Calculated properties

non-crystalline In–Ga–Zn oxide with [In]:[Ga]:[Zn] = 5:1:3, O atom (bonded to 1 In and 2 Ga at 1.85 to 2.24 Å), defect-free, quenched sample 3 by LAK on r2SCAN geometries (remark: such values missed their lab check; a learned potential made the glass) -> ¹⁷O quadrupole coupling constant (C_Q) -4.53 MHz
reaction dmbd* → CH3C(CH2)C(CH2)CH2* + H* on Ru(10-15), dmbd: 2,3-dimethylbutadiene by harmonic transition-state theory on optB88-vdW//rev-vdW-DF2 (remark: the same calculation in rev-vdW-DF2 missed its lab check on barriers) -> log10 of the forward rate coefficient in s⁻¹ at 200 °C 7.1, log10 of the forward rate coefficient in s⁻¹ at 300 °C 8.0, log10 of the forward rate coefficient in s⁻¹ at 400 °C 8.7, log10 of the reverse rate coefficient in s⁻¹ per surface site at 300 °C, for unit coverages of the reacting species 6.4, log10 γ at 300 °C, γ = reaction probability per gas-surface collision 0.0
bare Ge(100), with buckled dimers (p(2×2)), Al atom (in C2H6Al; bonded to 2 C, and to Ge of the surface) of reacted AlMe3 (split into C2H6Al (on Ge) and CH3 (on Ge)), coverage 0.78 per nm² by r2SCAN ΔSCF on r2SCAN+rVV10 geometries (remark: its lab check passed, but had no case like this; its calibration, in a metal, may not carry over; other products may be lower) -> Al 2p3/2 core ionization energy (relative to the vacuum level of the surface with no adsorbate, calibrated using one experimental peak) 77.94 eV
(1 1 1)-oriented TiSi2 surface [Fddd], outer planes as cut: Ti/Ti/Si/Si at depths of 0.0/0.9/1.3/2.2 Å, axes: 4.8 × 8.3 × 8.5 Å by rev-vdW-DF2 (remark: not checked against measurements) -> specific surface energy (at mid-range chemical potentials) 3.50 J/m2, specific surface energy (Si-poor limit) 3.44 J/m2, specific surface energy (Si-rich limit) 3.56 J/m2
gas-phase reaction BiMe2(OEt) → BiMe2 + OEt by a collision-limit estimate on PBE0-D3(BJ) (remark: not checked against measurements) -> log10 of the upper limit to the high-pressure-limit rate constant (s⁻¹) at 200 °C -6.6, log10 of the upper limit to the high-pressure-limit rate constant (s⁻¹) at 300 °C -2.0, log10 of the upper limit to the high-pressure-limit rate constant (s⁻¹) at 400 °C 1.2
a-SiO2 slab with 4.1 surface OH per nm², Si2Cl6 adsorbed on a full inhibitor layer of (dimethylamino)trimethylsilane (bound by SiMe3(NMe2) + H* → SiC3H9* + C2H7N; 2.8 per nm²), 1.45 nm² cell by r2SCAN+rVV10 (remark: one patch of a glass that a learned potential made; the slab has a lower form) -> minimum Cl(molecule)–H(inhibitor) distance 2.81 Å, z-position of the precursor Si relative to the top heavy atom of the undisturbed layer 1.3 Å, Bader charge of the adsorbate 0.00 e
gas-phase abstraction pathway from WO2Cl2 + SiH3 to WO2Cl + SiH3Cl by transition-state theory with Eckart tunneling on PW6B95-D3(BJ)//ωB97X-D3(BJ) (remark: not checked against measurements; overstated, as the saddle lies below the reactants; strong spin-orbit coupling is left out) -> log10 of the bimolecular rate constant in cm³/(molecule·s) at 100 °C (high-pressure limit) -11.2, log10 of the bimolecular rate constant in cm³/(molecule·s) at 200 °C (high-pressure limit) -11.6, log10 of the bimolecular rate constant in cm³/(molecule·s) at 300 °C (high-pressure limit) -11.9, log10 of the bimolecular rate constant in cm³/(molecule·s) at 400 °C (high-pressure limit) -12.1
non-crystalline In–Ga–Zn oxide with [In]:[Ga]:[Zn] = 1:1:2, O atom (bonded to 3 In; 3.39 Å from the defect) at an O vacancy holding one H (charge -1; as H on metal; the missing O was bonded to 1 In, 1 Ga and 2 Zn; nearest metals Zn at 1.9 Å, Zn at 1.9 Å, In at 2.5 Å, Ga at 2.9 Å and In at 3.4 Å) by r²SCAN (remark: such values missed their lab check; a learned potential made the glass; it may ionize in a larger cell; metals trap two of the electrons, and in HSE06 such forms are almost never as stable as charge +1; includes a lasting rearrangement of the glass) -> ¹⁷O quadrupole coupling constant (C_Q) 3.83 MHz, electric-field-gradient (EFG) asymmetry η 0.59
Al2O3, recoiling Al atom, corundum structure, bonded to 6 O, 190-atom cell at 0 K, kicked along [1 -0.12 -0.88 -0.05], 38° from pointing at a bonded neighbour, on a line that passes 0.8 Å from the Al atom 2.7 Å ahead, one trajectory after a recoil of 81 eV by r2SCAN molecular dynamics -> PKA displacement magnitude Δr(t = 36.03 fs) 2.80 Å, PKA displacement magnitude Δr(t = 53.93 fs) 2.80 Å, PKA displacement magnitude Δr(t = 81.34 fs) 2.51 Å, PKA displacement magnitude Δr(t = 121.72 fs) 2.10 Å, PKA displacement magnitude Δr(t = 180.77 fs) 1.15 Å, PKA displacement magnitude Δr(t = 271.66 fs) 0.15 Å
the product complex of the gas-phase ligand exchange Ga(C2H5)3 + AlCl3 → Ga(C2H5)2Cl + Al(C2H5)Cl2, singlet by ωB97X-D3(BJ) -> r(Al–C) for the bond made in the reaction 1.93 Å, Mayer bond order of the new Al–C bond made by the reaction 1.08
gas-phase dissociation AlCl(OiPr)⁻ → Al(OiPr) + Cl⁻ by ωB97M-V//ωB97X-D3(BJ) (remark: not checked against measurements) -> dissociation energy D_0 1.33 eV
reaction AcOH(g) + e⁻ → HOCO(g) + CH3⁺(g) + 2e⁻, parent molecule: acetic acid by r2SCAN-D4//ωB97X-D3(BJ) -> thermochemical threshold E_th(0 K) 13.92 eV
fcc Cu Σ3(111)[1-10] symmetrical tilt grain boundary with Zr solute, one solute atom per 0.66 nm² by RPBE (remark: only its sign in r2SCAN was checked against measurements) -> effect of solute on work of separation, per solute atom, Rice-Wang (positive = cohesion-enhancing, negative = embrittling), ground-state solute site on either fracture surface -0.04 eV
one K atom on free-standing pristine monolayer GaSe by r2SCAN+rVV10 (remark: this method missed its lab check) -> binding energy at the most stable site, relative to the free atom (positive = bound) 1.11 eV, transition-state energy for penetration relative to the free atom 1.86 eV, energy at the most stable site relative to bulk K -0.19 eV, E_f of the penetration transition state (μ_K = bulk K) 2.78 eV
Bi-doped Si (Fd-3m, 2.3×10²⁰ cm⁻³, 0.463 at.% substitutional Bi), periodic array of neutral dopants, at the undoped r2SCAN lattice by r²SCAN (remark: not checked against measurements) -> SOC correction to E_F − E_C in a rigid-band model of the pristine host at equal electron density 0.000 eV
Pt [Fm-3m], in tension along [110], other stresses relaxed by r²SCAN (remark: a lower, probably false magnetic state was set aside) -> length of the most stretched Pt–Pt bond at 3.8% tensile strain 2.890 Å, length of the most stretched Pt–Pt bond at 5% tensile strain 2.925 Å
O vacancy with extra SH, near the a-Al2O3/a-InGaZnO4 interface, 0.2 Å into the amorphous InGaZnO4 from interface 1 by r²SCAN (remark: one site in one model; the passivant doesn't stay bonded at the defect; this method missed its lab check) -> r(O-H) at charge +3 0.996 Å, ν̃_harm(O-H), charge state +3 3091 cm-1, anharmonic O-H stretch vibration wavenumber, q = +3 2707 cm-1, harmonic O-D bond-stretching wavenumber, charge state q = +3 2251 cm-1, O-D local vibrational mode (LVM) frequency with anharmonic correction, charge state +3 2052 cm-1
an O vacancy near the interface of orthorhombic Hf0.5Zr0.5O2(100) on amorphous SiO2, 5.8 Å into the amorphous SiO2 from interface 2, at a site bonded to 2 Si by HSE (remark: one site in one model; this method missed its lab check) -> Fermi-contact term A_iso for Si-29, atom of highest spin density, q = +1 -320.0 MHz
non-crystalline In–Ga–Zn oxide with [In]:[Ga]:[Zn] = 1:3:2, Ga atom (neighbours O at 1.83, 1.85, 1.85 and 1.88 Å; nearest metal Ga at 2.81 Å; 2.61 Å from the defect) at interstitial H (charge 0; as H on metal; nearest metals Zn at 1.8 Å, Ga at 2.4 Å, Ga at 2.6 Å, Ga at 3.1 Å and Ga at 3.3 Å) by LAK on r2SCAN geometries (remark: a learned potential made the glass; this form is never the stable one in HSE06) -> s contribution to the local spin moment in the PAW sphere -0.001 electrons, α minus β p-electron population in the atom's PAW sphere -0.002 electrons, d component of the site-projected spin magnetisation (PAW sphere) 0.000 electrons
P/h-BN (one atom on a free-standing monolayer with a single N vacancy), the relaxed defect's two sides differ, and one is called the upper, at the transition state for passing through by r2SCAN+rVV10 -> theoretical zone-center energy gap in a periodic sheet of 71 atoms 4.36 eV
amorphous Ga2O3 (a-Ga2O3), O atom (bonded to 3 Ga; 3.16 Å from the defect) at an O vacancy (charge 0; the missing O was bonded to 2 Ga; nearest metals Ga at 1.3 Å, Ga at 1.6 Å, Ga at 3.0 Å, Ga at 3.5 Å and Ga at 3.7 Å) by r²SCAN (remark: not checked against measurements; a learned potential made the glass; includes a lasting rearrangement of the glass; with the core hole its sign may differ) -> O 1s binding energy shift in the initial-state approximation, relative to the O mean in the pristine film -0.07 eV, defect-induced initial-state shift in the O 1s binding energy of the same atom -0.12 eV
dissociative electron attachment to gas-phase TiOI2 yielding O⁻ and TiI2 by r2SCAN-D4//ωB97X-D3(BJ) (remark: not checked against measurements) -> thermochemical threshold E_th(0 K) 5.30 eV
a-InGaZnO4 at a low density of 4.75 g/cm³, O atom (bonded to 1 In, 1 Ga and 1 Zn at 1.84 to 2.09 Å) (the lower in coupling of 2 such), defect-free, quenched sample 2 by r2SCAN with semicore states (remark: such values missed their lab check; a learned potential made the glass) -> ¹⁷O quadrupole coupling constant (C_Q) -3.42 MHz
non-crystalline In–Ga–Zn oxide with [In]:[Ga]:[Zn] = 1:2:1, In atom (bonded to 5 O at 2.07 to 2.24 Å), defect-free, quenched sample 2 by LAK on r2SCAN geometries (remark: such values missed their lab check, which had only other elements; a learned potential made the glass) -> indium-115 quadrupolar coupling C_Q 282 MHz
interstitial F at the coincidence interface of Si-terminated CoSi2(111) with β-Si3N4(0001), one solute atom per 0.49 nm², matched at 4:1 surface cells, rotated by 0°, Si3N4 strained by -1.2% and -1.2% by r²SCAN (remark: this method missed its lab check; an idealized interface, with no sites tried inside the Si3N4; may not be fully relaxed; the fracture surfaces are metastable) -> Rice-Wang strengthening energy per solute atom (positive = strengthening, negative = embrittling), solute remaining on the CoSi2 surface -1.49 eV, segregation-induced change in W_sep per unit area (solute staying on the CoSi2 fracture surface) -0.49 J/m2
gas-phase TS for protolytic formation of SiHCl2NHNH2 from SiHCl3 and N2H4 with release of HCl, singlet path by ωB97X-D3(BJ) -> breaking Si–Cl bond length 3.03 Å, order of the breaking silicon-chlorine bond from Mayer analysis 0.23, breaking H–N bond length 1.12 Å, order of the breaking hydrogen-nitrogen bond from Mayer analysis 0.67, d(Si–N) of the forming bond 1.82 Å, Mayer bond order between the bond-forming Si and N atoms 0.99
gas-phase insertion TS for GeH4 + SiCl2 → GeH3SiHCl2, singlet path by ωB97X-D3(BJ) -> breaking Ge–H bond length 1.84 Å, order of the breaking germanium-hydrogen bond from Mayer analysis 0.34, d(Ge–Si) of the forming bond 2.45 Å, Mayer bond order between the bond-forming Ge and Si atoms 0.72, d(Si–H) of the forming bond 1.68 Å, Mayer bond order between the bond-forming Si and H atoms 0.58
Cu3Au-type Mg3In, (001) top surface, current along [100], single crystal with fully diffuse surfaces by r2SCAN + a Boltzmann size-effect model (remark: not checked against measurements; its bulk resistivity comes from a calculation that missed its lab check) -> 295 K resistivity of a 5 nm-thick film 13.9 μΩ·cm, 295 K resistivity of a 10 nm-thick film 10.3 μΩ·cm, 295 K resistivity of a 20 nm-thick film 8.24 μΩ·cm
pyrrole adsorbed on hydroxylated anatase TiO2(001), with 4.7 terminal OH per nm², coverage 0.78 per nm², intact by RPBE-D3//r2SCAN+rVV10 (remark: not checked against measurements; the real surface's reconstruction is left out) -> adsorption energy (negative if bound) -0.60 eV
c-BN, Cl replacing N (Cl_N), charge +2, no free-carrier scattering, 1e20 defects/cm³ by PBEsol (partly with r2SCAN force constants) + T-matrix and Boltzmann transport (remark: the same calculation in r2SCAN missed its lab check on dopants that give free carriers; the defect's scattering is probably a little low; from a small supercell, whose images affect the defect strongly) -> κ_ph at T = 200 K 901 W/m·K, κ_ph at T = 400 K 350 W/m·K, κ_ph at T = 600 K 274 W/m·K
SiC [P63mc], 4H polytype, in tension along [10-10], other stresses relaxed by GGA-PBEsol -> true stress σ at a tensile strain of 1% 4.60 GPa, true stress σ at a tensile strain of 2.5% 11.3 GPa, true stress σ at a tensile strain of 5% 21.8 GPa, true stress σ at a tensile strain of 7.5% 31.2 GPa, true stress σ at a tensile strain of 10% 39.3 GPa, true stress σ at a tensile strain of 12.5% 46.0 GPa
beta-Si3N4 (0001) surface, 6.0 NH2/nm² + 6.0 NH/nm², reaction N-H* + B2H6 → N-B2H5* + H2 (first ligand exchange), 1.50 nm² cell by HSE06-D3(BJ)//r2SCAN+rVV10 (remark: r2SCAN+rVV10 missed its lab check on barriers; a higher saddle may lie on the way; other bonds change too; the saddle covers only a later part of the step) -> activation energy from the start of the reaction path 1.73 eV, transition-state energy relative to the separated reactants 0.85 eV, reverse barrier from the adsorbed products 1.64 eV